Calculated properties

Within DFT (PBE), orthorhombic Ni₄ZrTh₂ (space group Immm) is found to have a crystal density of 9.84 g/cm^3, a cohesive energy of 5.76 eV/atom and an electronic DOS g(E_F) of 0.80 per eV per atom.

monoclinic BaGeCl₄ (space group C2/c) was studied in vdW-DF-cx, where its crystal density equals 3.47 g/cm^3 and its ΔE vs. competing phases equals 16 meV/atom.

Ba2InO3F (space group P4/nmm) was studied in r2SCAN meta-GGA, where its crystal density equals 6.24 g/cm^3, its ΔE vs. competing phases equals -20 meV/atom and its cohesive energy equals 5.08 eV/atom.

orthorhombic ZnK₂O₂ (space group Ibam) was studied in r²SCAN+rVV10, where its crystal density equals 3.56 g/cm^3 and its cohesive energy equals 3.37 eV/atom. Experimentally, ZnK2O2 (Ibam) has a density of 3.36 g/cm³ (single crystal, directly measured, not X-ray).

InPO4 (space group I41/amd) was studied in r2SCAN meta-GGA, where its crystal density equals 5.28 g/cm^3, its ΔE vs. competing phases equals 38 meV/atom and its cohesive energy equals 5.07 eV/atom. As measured, InPO4 (orthorhombic, Cmcm) has a density of 4.9 g/cm³ (298 K).

cubic AgPdY₂ (space group Fm3̄m) was studied in r2SCAN meta-GGA, where its crystal density equals 7.22 g/cm^3, its ΔE vs. competing phases equals 31 meV/atom, its cohesive energy equals 4.39 eV/atom and its electronic DOS g(E_F) equals 0.70 per eV per atom.

orthorhombic Ir₃Dy₂Ge₅ (space group Ibam) was studied in r2SCAN meta-GGA, where its crystal density equals 11.76 g/cm^3, its ΔE vs. competing phases equals 4 meV/atom and its electronic DOS g(E_F) equals 0.34 per eV per atom.

hexagonal Al₄AcEr (space group P6/mmm) was studied in r2SCAN meta-GGA, where its crystal density equals 5.92 g/cm^3, its ΔE vs. competing phases equals 49 meV/atom and its electronic DOS g(E_F) equals 0.54 per eV per atom.

tetragonal Ca₃BN₃ (space group P4/mmm) was studied in r2SCAN meta-GGA, where its crystal density equals 2.82 g/cm^3, its ΔE vs. competing phases equals -53 meV/atom and its cohesive energy equals 5.10 eV/atom.

Within r2SCAN meta-GGA, CaRu3Rh3P4 (space group P-6m2) is found to have a crystal density of 8.41 g/cm^3, a ΔE vs. competing phases of 13 meV/atom, a cohesive energy of 5.49 eV/atom and an electronic DOS g(E_F) of 0.29 per eV per atom.

Within r2SCAN meta-GGA, orthorhombic PbZrF₆ (lead hexafluorozirconate) (space group Cmme) is found to have a crystal density of 6.06 g/cm^3, a ΔE vs. competing phases of -11 meV/atom and a cohesive energy of 5.23 eV/atom. In the lab, PbZrF6 (Cmme) shows a density of 5.9 g/cm³.

Within r²SCAN+rVV10, Ba2Sb2O5 (space group P21/c) is found to have a crystal density of 6.29 g/cm^3, a ΔE vs. competing phases of 28 meV/atom and a cohesive energy of 4.99 eV/atom.